Computed values

formula & space group & case & functional & remark & result \\
\hline
a free-standing (100) film of 2 cation layers cut from brookite (Pbca) TiO2 & - & indexed on a 9.2 × 5.4 × 5.1 Å cell, bare & one-shot HSE06 on r²SCAN+rVV10 orbitals and geometries & not checked against measurements; the film left that phase as it relaxed, and what it became depends on the search & slab energy in excess of the bulk crystal divided by the total area of both surfaces 0.643 J/m² \\
amorphous phase of InGaZnO$_4$ (270 K/ps quench) & - & Ga atom (bonded to 4 O; 2.92 Å from the defect) at an O vacancy (charge 0; the missing O was bonded to 2 In and 1 Ga; nearest metals In at 1.0 Å, In at 2.2 Å, Ga at 2.9 Å, Ga at 3.4 Å and Zn at 3.7 Å) & LAK on r²SCAN geometries & such values missed their lab check; a learned potential made the glass; the structure isn't a minimum in HSE06 & ⁷¹Ga C_Q 27.5 MHz \\
densified amorphous SiO2 & - & one CO2 molecule, at one cell's lowest site, centred 2.53 Å from the nearest atom of the undisturbed glass, closest contact C to O 2.66 Å, at rest & r²SCAN+rVV10 & the glass is a bond-switching model & QTAIM charge of the molecule -0.03 e; max. bond length (molecule) 1.170 angstrom; largest single-atom displacement of the glass network 0.28 angstrom; deformation energy of the glass 0.12 eV \\
amorphous In-Ga-Zn-O (In:Ga:Zn = 2:1:2) & - & In atom (bonded to 5 O and 1 H; to 6 O without the defect; 2.01 Å from the defect) at interstitial H (charge -1; as H on metal; nearest metals In at 1.9 Å, In at 2.0 Å, Zn at 3.1 Å, Zn at 3.2 Å and In at 3.3 Å) & r2SCAN meta-GGA & not checked against measurements; a learned potential made the glass; the structure isn't a minimum in HSE06; usually not the lowest form at this charge; without the cell's charged background, about 0.2 eV higher per unit of positive charge; with the core hole its sign may differ & initial-state In 1s binding energy relative to the average for indium in the defect-free film -0.29 eV; In 1s BE shift (initial state only, same atom, defective minus pristine) 0.22 eV \\
glassy Hf$_2$Si$_2$O$_5$N$_2$ & - & reaction Hf-O + HF → Hf-F + H-O of one molecule with one Hf-O bond, at the bond with the lowest TS energy found & r²SCAN+rVV10 & barely checked against measurements; a learned potential made the glass; probably about 0.2 eV too low, to judge by coupled cluster on molecules; the search is unsure in glasses with a metal; the molecule may have easier ways to react; the attacked bond doesn't fully break & E$_{act}$ with respect to the molecule's most favorable state next to the bond 0.10 eV \\
adsorbed AlCl3 on Al/Co-terminated CoAl(110) & - & - & rev-vdW-DF2 & this method missed its lab check on binding energies; some starts fell apart, so it may be short-lived & harmonic Gibbs free energy of adsorption at 10 Pa and 200 °C -0.72 eV; harmonic Gibbs free energy of adsorption at 10 Pa and 300 °C -0.48 eV; harmonic Gibbs free energy of adsorption at 10 Pa and 400 °C -0.24 eV \\
amorphous In-Ga-Zn-O (In:Ga:Zn = 1:2:1) & - & In atom (bonded to 6 O at 2.10 to 2.46 Å), quenched structure 4, no defects & r²SCAN with semicore states & such values missed their lab check, which had only other elements; a learned potential made the glass & ¹¹⁵In NQCC (C_Q) -233 MHz \\
N dangling bond (back-bonded to two Si atoms) with added H near the Si$_3$N$_4$/Si(001) interface & - & 4.1 Å from interface 2 on the amorphous Si$_3$N$_4$ side & HISS & one site in one model; shallow levels aren't counted; a lower structure may be missing & stable charge q for E$_V$ ≤ E$_F$ ≤ E$_C$ of Si 0.00 e \\
the gas-phase dissociative electron attachment e⁻ + InMe(acac) → InMe + acac⁻ & - & acac: acetylacetonato & ωB97M-V//ωB97X-D3(BJ) & not checked against measurements & thermochemical threshold at 0 K -0.34 eV \\
As_Si substitutional defect at the coherent heterointerface of C54 TiSi$_2$(001) and α-quartz SiO$_2$(0001) (O-terminated) & - & substituting for Si 1.3 Å from the interface plane, one solute atom per 0.59 nm², matched at 1:1 surface cells, rotated by 0.1°, SiO2 strained by -2.9% and -3.4%, with a the shortest axis and c the longest & r2SCAN meta-GGA & not checked against measurements; an idealized interface, with no sites tried inside the SiO2 & E$_{seg}$ vs. substitutional solute in bulk TiSi$_2$ (E$_{seg}$ < 0: segregation favored) -0.07 eV \\
BaGe & No. 63 & cell edges c, a, b in order of increasing length & PBEsol + Boltzmann transport with electron-phonon scattering & the same calculation in r2SCAN missed its lab check on Hall coefficients for a constant mean free path; so anisotropic that a polycrystal's value can lie far from the mean & ordinary low-field Hall coefficient R$_H$ for B ∥ a at 295 K (negative for electrons) -33.5 ×10⁻¹⁰ m³/C; ordinary Hall coefficient for B ∥ b and ω$_{cτ}$ ≪ 1 at 295 K (R$_H$ < 0 for electrons) 1.66 ×10⁻¹⁰ m³/C; normal Hall coefficient at 295 K in a weak magnetic field parallel to c (negative for n-type conduction) -22.9 ×10⁻¹⁰ m³/C; low-field ordinary Hall constant at 295 K, averaged over field directions (positive if hole-like) -18.2 ×10⁻¹⁰ m³/C; 295 K Hall mobility calculated from directional means (phonon scattering only) 28 cm²/Vs \\
SiO2 on the polar faces of 4H-SiC & - & C atom (bonded to 1 H at 1.08 Å and 3 Si at 1.86 to 1.87 Å; bonded to the added H; 0.8 Å into the 4H-SiC from the interface at the C face (000-1) of 4H-SiC) at interstitial H (charge 0; spin moment 1 μB; 0.3 Å into the amorphous SiO2 from the interface at the C face (000-1) of 4H-SiC) in a stack & PBEsol ΔSCF on HSE06 geometries & atoms' shifts narrowly missed their lab check; one small model of the interface & C 1s core-level shift in the initial-state approximation, with respect to the same atom in the absence of the defect -0.50 eV; final-state relaxation contribution to the C 1s BE shift vs. the same atom with no defect 0.21 eV \\
slab model of the antipolar orthorhombic Pbca HfO$_2$ (201) surface (free-standing, 5 cation layers) & - & 10.0 x 5.2 x 5.0 Å reference cell for hkl, uncovered surfaces & LDA on r²SCAN+rVV10 geometries & not checked against measurements; it may have no barrier to the lower form; only metastable & E$_{surf}$ (mean of both faces) 1.9 J/m²; ΔE$_{tot}$ w.r.t. the bulk P21/c phase 882.9 meV per cation; magnitude of the vacuum-level step across the film 0.28 eV \\
O at the bcc Mo Σ11 (332)[1-10] symmetric tilt boundary & - & 1 solute atom per 0.93 nm² & r2SCAN meta-GGA & not checked against measurements & ΔE$_{FS}$, interstitial solute from bulk Mo to the cleaved surface, solute not relocated after cleavage (negative if bound) -3.66 eV \\
formation of the loosely bound complex NBr⁻ and a free Br atom by DEA to NBr$_2$ in the gas phase & - & - & PBE0-D3(BJ)//ωB97X-D3(BJ) & not checked against measurements & thermochemical threshold at 0 K 0.53 eV \\
first transition state in the aqueous oxidation of the Si-Si bond of Si(OH)-Si across the dimer of a nine-atom cage cut from Si(100) and capped with H (a cluster model of silicon) by HO2⁻ & - & 3 further explicit waters, etchant at 1 mol/L, multistep oxidation; at this point: Si-O forms & ωB97M-V/SMD//B3LYP-D4 & - & WBI(Si–Si_leaving) 0.90; IAO-derived charge of the silicon center 0.67 e; IAO partial charge of the leaving silicon atom -0.01 e; WBI of the forming Si–O bond 0.18 \\
one V atom on free-standing monolayer 1H-NbS2 with one S vacancy in the upper face & - & at the transition state for passing through & rev-vdW-DF2 & - & z coordinate relative to the sheet's mid-plane -0.70 angstrom; Bader charge on the V atom 1.21 e; Hirshfeld spin population of V, N↑ − N↓ 0.00 μB; N↑ − N↓ 0 μB; nearest-neighbor V–S distance 2.21 angstrom; nearest-neighbor V–Nb distance 2.69 angstrom \\
hydrogenated amorphous Si network (H$_{12}$Si$_{108}$) in which 10% of the atoms are H & - & reaction Si-Si + HF → Si-F + H-Si of one molecule with one Si-Si bond, at one 2.43 Å bond picked for a low product, with the attacked Si bonded to 4 Si, and the leaving Si to 4 Si at angles of 62°, 91° and 119° to the bond & transition-state theory on r²SCAN+rVV10 & not checked against measurements; a learned potential made the glass; other bonds change too; may be several orders of magnitude too high; the highest of 2 saddles; no tunnelling or back reaction & log₁₀ of the elementary-step rate constant in s⁻¹ once the molecule has reached the bond, at 25 °C 9.3 \\
[Ru(C$_6$H$_4$O$_2$)(H$_2$O)$_4$]⁰(aq) & - & octahedral, singlet, ligand bound by 2 phenolic O; ligand, in any protonation state: catecholate & B3LYP-D4/C-PCM with no outer waters & - & largest harmonic vibrational wave number ν̃ 3816 1/cm \\
reactant complex of the gas-phase abstraction WH2Cp2 + CH3 → WHCp2 + CH4 & - & spin doublet & ωB97X-D3(BJ) & - & r_W–H (bond cleaved in the reaction) 1.70 angstrom; Mayer bond index of the W-H bond that the reaction cleaves 0.89; C-H bond distance (bond that forms during the reaction) 3.42 angstrom; bond order (Mayer) of the C–H bond formed on going from reactants to products 0.00 \\
RhH(PF$_3$)$_4$(ads) → RhH(PF$_3$)$_3$(ads) + PF$_3$(ads) on mixed-terminated (Al/Rh) RhAl(110) & - & - & r²SCAN+rVV10//rev-vdW-DF2 & this method puts whole depositions too far uphill & reaction energy at infinite separation of the adsorbed species -3.56 eV \\
freestanding 1T-ZrS$_2$ monolayer with one Ni adatom & - & - & HSE06 hybrid DFT & such values missed their lab check & charge-state transition level (+1/+2) referenced to the VBM 0.29 eV; charge-state transition level (+1/+2) under the CBM 1.77 eV; (+2/+1) charge transition level relative to the vacuum level -6.82 eV; charge-state transition level (0/+1) referenced to the VBM 1.32 eV; charge-state transition level (0/+1) under the CBM 0.73 eV; (+1/0) charge transition level relative to the vacuum level -5.79 eV \\
As dangling bond (backed by one Al, one Ga and one In) near the interface of Al$_2$O$_3$ on As-terminated In$_{0.5}$Ga$_{0.5}$As(001) & - & 1.1 Å into the In0.5Ga0.5As from interface 1, the upper As-terminated (001) face of In0.5Ga0.5As against Al2O3, total charge 0, reaction: among the atoms of As• + HF, a step that breaks F-H and forms As-H & r²SCAN+rVV10 & one path at one site in one model; not checked against measurements & energy of the final state relative to the initial state -0.70 eV \\
gaseous BEtCl & - & name: chloro(ethyl)boron & binary-encounter-Bethe (BEB) theory on Hartree-Fock orbitals with an ωB97M-V threshold & not checked against measurements & electron-impact total ionization cross section (TICS) at 8 eV 0.0334 Å²; electron-impact total ionization cross section (TICS) at 10 eV 0.306 Å²; electron-impact total ionization cross section (TICS) at 12 eV 0.551 Å²; electron-impact total ionization cross section (TICS) at 15 eV 1.38 Å²; electron-impact total ionization cross section (TICS) at 20 eV 3.76 Å²; electron-impact total ionization cross section (TICS) at 30 eV 7.20 Å² \\